Calculated properties

r2SCAN predicts that Ag4Au3Zn4 [Imm2, #44] has an electrons per atom (filled shells, Ag 4d) of 9.9, a band centre from the Fermi level (filled shells, Ag 4d) of -4.93 eV, an electrons per atom (filled shells, Au 5d) of 9.8, a band centre from the Fermi level (filled shells, Au 5d) of -4.81 eV, an electrons per atom (filled shells, Zn 3d) of 10 and a band centre from the Fermi level (filled shells, Zn 3d) of -7.67 eV. r2SCAN gives CaPd2Ga2 [P4/nmm, #129] a width of hyperbolic range of 0.00 eV and a mean interband ε2 from 800 to 2500 nm of 45.